First-principles data

* TlSe-type InGaTe2 in I4/mcm, +2% biaxial strain in the (110) plane: DFT-PBEsol (remark: doubtful) lowest optical phonon frequency at Γ (imaginary shown as negative) -38.86 cm⁻¹
* VNi₂Ga intermetallic in P4/mmm: DFT-r2SCAN e-ph resistivity at 300 K (I ∥ ab) 23.94 μΩ cm, c-axis electron-phonon resistivity at 300 K 18.23 μΩ cm, EPC constant λ 0.610, electron mean free path λ (300 K) 4.442 nm
* K₃O₄Cl in I4/mmm: DFT-HSE06 ΔH_f -0.9 eV per atom
* AgZnInS₃ (silver zinc indium sulfide) in Cm: evGW0@r2SCAN theoretical electronic band gap 1.6 eV
* Cu₅InF₈ (copper indium fluoride) in I4̄: DFT-r2SCAN ΔH_f -1.5 eV per atom
* CoFeSb (cobalt iron antimonide) in P4/nmm: DFT-HSE06 average DOS within approximately ±0.2 eV of the Fermi level 0.245 states/eV per atom, near-E_F spin polarization 6.52 %, maximum site-projected spin moment 3.218 μ_B
* SrGa₂Bi intermetallic in P4/mmm: PET-MAD-S 1.6 (machine-learned potential) single-crystal elastic constant C44 26.65 GPa, Voigt-Reuss-Hill Poisson ratio ν_VRH 0.269, longitudinal wave velocity of the polycrystalline aggregate 3.112 km/s, isotropic aggregate V_S 1.748 km/s, Debye temperature from elastic wave velocities 194.6 K
* CsSc₂F₇ (cesium scandium fluoride) in Cmmm: TASK orientationally averaged effective hole mass (harmonic average) 2.814 m_0
* Cu3Au-type Pt₃Sn, +1% equibiaxial strain in (111), other strain components zero: HISS+SOC average DOS within approximately ±0.2 eV of the Fermi level 0.261 states/eV per atom, average band velocity magnitude at E_F 2.830 10⁵ m/s, strain energy 5.057 meV atom⁻¹, average in-plane stress (tensile positive) 4.933 GPa
* MoNiAl in P-6m2: DFT-PBEsol calculated density 7.549 g/cm^3, mean nearest-neighbour (NN) spacing 2.490 Å, length of lattice vector a 4.145 Å, unit-cell parameter c 2.686 Å, ⟨d_NN⟩ (Al site, 11-fold coordination) 2.638 Å
* MgPb₂SnTe₂S₂ in P2/m: r2SCAN+rVV10 (remark: doubtful: the cell and its end members may not have kept one structure) energy of mixing ΔE_mix (reference states: MgPb₂SnTe₄ and MgPb₂SnS₄, both in space group P2/m) 90.83 meV atom⁻¹
* Na₂MgSiTe₄ in I4̄: DFT-r2SCAN (remark: doubtful: it relaxed to a cell whose proportions differ from the given one's by over 8%; without LO-TO splitting) top zone-centre optical mode 357 cm⁻¹
* GdNi₂ intermetallic in Fd3̄m: DFT-PBEsol average DOS within approximately ±0.2 eV of the Fermi level 0.518 states/eV per atom, maximum site-projected spin moment 6.956 μ_B
* ordered In₀.₁₂₅Sc₀.₁₂₅Al₀.₇₅N in P3m1: PET-MAD-S 1.6 (machine-learned potential) lowest optical phonon frequency at Γ (imaginary shown as negative) 56.95 cm⁻¹, mean phonon thermal conductivity κ_ph at a temperature of 300 K 66.33 W/mK, 300 K lattice thermal conductivity (LTC) transverse to the c axis 92.02 W/mK, c-axis lattice thermal conductivity at 300 K 14.94 W/mK, average κ_L at 300 K (isotopically pure) 66.46 W/mK
* K₃H₂Cl in P3̄m1: TASK (remark: doubtful) average electron effective mass 0.63 m_0
* VW₂CN₂ in Amm2: PET-OMAD-S (machine-learned potential) arithmetic mean of the Voigt and Reuss shear moduli 190.4 GPa, isotropic Young's modulus in the Voigt–Reuss–Hill (VRH) scheme 482.8 GPa, Voigt-Reuss-Hill Poisson ratio ν_VRH 0.268, longitudinal wave velocity of the polycrystalline aggregate 6.753 km/s, isotropic aggregate V_S 3.804 km/s, Debye temperature from elastic wave velocities 591.9 K
* ordered Ga₀.₂₅Al₀.₇₅As₀.₂₅Sb₀.₇₅ in P3m1: PBEsol+D3(BJ) ΔH_f -0.1 eV per atom
* Ti₃ZnC₂ (titanium zinc carbide) in P6₃/mmc: WC average DOS within approximately ±0.4 eV of the Fermi level 0.527 states/eV per atom
* Ba₂LaTaO₆ (barium lanthanum tantalum oxide) in C2/m: DFT-PBEsol mean atomic volume 16 Å^3/atom
* Ca₂AuN (calcium gold nitride) in R3̄m: SCAN theoretical minimum vertical band gap 0.931 eV
* YMo2Al4 in I4/mmm: DFT-PBEsol lowest optical phonon frequency at Γ (imaginary shown as negative) 124.0 cm⁻¹, e-ph resistivity at 300 K (I ∥ ab) 21.17 μΩ cm, c-axis electron-phonon resistivity at 300 K 31.76 μΩ cm, EPC constant λ 0.274, electron mean free path λ (300 K) 7.477 nm
* ordered K₀.₅Na₁.₅PtH₂ in P4̄m2: MGGAC (remark: doubtful) orientationally averaged effective hole mass (harmonic average) 1.052 m_0
* Hf₃CN₂ in P6̄2m: DFT-PBEsol lowest optical phonon frequency at Γ (imaginary shown as negative) 62.43 cm⁻¹
* GeSi5N8 in F-43m, +1.6% uniaxial strain along [111]: DFT-PBEsol (remark: without LO-TO splitting) top zone-centre optical mode 944 cm⁻¹